DFT results

According to r2SCAN+rVV10, Cs2Li3Br5 (C2/m) has a mass density of 3.75 g/cm3, a formation energy ΔE<sub>cp</sub> relative to the most competing phases of 6 meV per atom and an atomisation energy per atom of 3.24 eV per atom.
At the r²SCAN level, ScMg<sub>2</sub> (Fd-3m, cubic) shows a mass density of 2.22 g/cm3, an atomisation energy per atom of 2.48 eV per atom and a N(E<sub>F</sub>) of 1.034 per eV per atom.
According to r²SCAN, ZrRhP (Pnma, orthorhombic) has a mass density of 8.15 g/cm3, a formation energy ΔE<sub>cp</sub> relative to the most competing phases of -199 meV per atom, an atomisation energy per atom of 6.23 eV per atom and a N(E<sub>F</sub>) of 0.08 per eV per atom.
At the r²SCAN level, Ti<sub>2</sub>B<sub>2</sub>C (R-3m, rhombohedral) shows a mass density of 4.68 g/cm3, a formation energy ΔE<sub>cp</sub> relative to the most competing phases of 9 meV per atom, an atomisation energy per atom of 6.93 eV per atom and a N(E<sub>F</sub>) of 0.10 per eV per atom.
According to r²SCAN, LiScIrSn (F-43m, cubic) has a mass density of 8.98 g/cm3, a formation energy ΔE<sub>cp</sub> relative to the most competing phases of -15 meV per atom, an atomisation energy per atom of 4.78 eV per atom and a N(E<sub>F</sub>) of 0.64 per eV per atom.
According to r²SCAN, 6R-CaGe2 (R-3m) has a mass density of 4.39 g/cm3, a formation energy ΔE<sub>cp</sub> relative to the most competing phases of -52 meV per atom, an atomisation energy per atom of 3.84 eV per atom and a N(E<sub>F</sub>) of 0.11 per eV per atom.
According to rev-vdW-DF2, KNbO<sub>2</sub> (P-6m2, hexagonal) has a mass density of 5.40 g/cm3 and a formation energy ΔE<sub>cp</sub> relative to the most competing phases of 7 meV per atom.
At the LDA level, Ti<sub>2</sub>Mo<sub>2</sub>Hg (I4/mmm, tetragonal) shows a mass density of 10.11 g/cm3 and a N(E<sub>F</sub>) of 0.79 per eV per atom.
At the r²SCAN level, CsPb2Ta3O10 (Amm2) shows a mass density of 8.53 g/cm3, a formation energy ΔE<sub>cp</sub> relative to the most competing phases of 12 meV per atom and an atomisation energy per atom of 6.28 eV per atom.
According to PBE, BaGaPbH (P3m1, trigonal) has a mass density of 6.68 g/cm3, a formation energy ΔE<sub>cp</sub> relative to the most competing phases of 29 meV per atom, an atomisation energy per atom of 2.86 eV per atom and a N(E<sub>F</sub>) of 0.01 per eV per atom.
At the r2SCAN+rVV10 level, chlorine oxytrifluoride (P-1, triclinic) shows a mass density of 2.53 g/cm3, a formation energy ΔE<sub>cp</sub> relative to the most competing phases of 19 meV per atom and an atomisation energy per atom of 1.95 eV per atom.
According to r²SCAN, Li<sub>2</sub>CdSiO<sub>4</sub> (Pmn2<sub>1</sub>, orthorhombic) has a mass density of 4.15 g/cm3, a formation energy ΔE<sub>cp</sub> relative to the most competing phases of -26 meV per atom and an atomisation energy per atom of 4.92 eV per atom.
At the r²SCAN level, Th2PdC2 (I4/mmm) shows a mass density of 10.75 g/cm3, a formation energy ΔE<sub>cp</sub> relative to the most competing phases of -9 meV per atom, an atomisation energy per atom of 6.81 eV per atom and a N(E<sub>F</sub>) of 0.21 per eV per atom.
At the PBEsol level, Li<sub>2</sub>RuSi (P4/nmm, tetragonal) shows a mass density of 4.62 g/cm3 and a N(E<sub>F</sub>) of 0.27 per eV per atom.
At the r²SCAN level, NH<sub>4</sub>Ga(HPO<sub>3</sub>)<sub>2</sub> (P6<sub>3</sub>, hexagonal) shows a mass density of 2.66 g/cm3, a formation energy ΔE<sub>cp</sub> relative to the most competing phases of -2 meV per atom and an atomisation energy per atom of 4.26 eV per atom.
According to r²SCAN, PbDyBiS<sub>4</sub> (Pnma, orthorhombic) has a mass density of 6.57 g/cm3 and a formation energy ΔE<sub>cp</sub> relative to the most competing phases of -3 meV per atom.
According to r2SCAN+rVV10, gallium(I) fluoride (P4/nmm, tetragonal) has a mass density of 4.86 g/cm3, an atomisation energy per atom of 3.61 eV per atom and a N(E<sub>F</sub>) of 0.051 per eV per atom.
According to r2SCAN+rVV10, CdGaSbTe (R3m, rhombohedral) has a mass density of 5.72 g/cm3, a formation energy ΔE<sub>cp</sub> relative to the most competing phases of 42 meV per atom and an atomisation energy per atom of 2.73 eV per atom.
According to r2SCAN+rVV10, Bi<sub>2</sub>In<sub>2</sub>Se<sub>3</sub> (R-3m, rhombohedral) has a mass density of 7.48 g/cm3, a formation energy ΔE<sub>cp</sub> relative to the most competing phases of 21 meV per atom, an atomisation energy per atom of 3.10 eV per atom and a N(E<sub>F</sub>) of 0.20 per eV per atom.
At the r2SCAN+rVV10 level, CsGaSbBr7 (P21/m) shows a mass density of 4.20 g/cm3, a formation energy ΔE<sub>cp</sub> relative to the most competing phases of 8 meV per atom and an atomisation energy per atom of 2.80 eV per atom.
According to r²SCAN, LiSbP₂O₇ (P2₁) has a mass density of 3.22 g/cm3, a formation energy ΔE<sub>cp</sub> relative to the most competing phases of 37 meV per atom and an atomisation energy per atom of 4.98 eV per atom.
At the PBEsol level, CaNi<sub>2</sub>Ge<sub>2</sub> (I4/mmm, tetragonal) shows a mass density of 6.26 g/cm3 and a N(E<sub>F</sub>) of 0.60 per eV per atom.
Measurements on TlInSe2 (tetragonal, I4/mcm) find a density of 7.18 g/cm³ (single crystal, 293 K). At the r²SCAN level, TlInSe2 (R-3m) shows a mass density of 7.27 g/cm3, a formation energy ΔE<sub>cp</sub> relative to the most competing phases of 25 meV per atom and an atomisation energy per atom of 3.04 eV per atom.
According to r2SCAN+rVV10, Rb<sub>3</sub>H<sub>2</sub>(OH) (Pm, monoclinic) has a mass density of 3.10 g/cm3, a formation energy ΔE<sub>cp</sub> relative to the most competing phases of 21 meV per atom and an atomisation energy per atom of 2.53 eV per atom.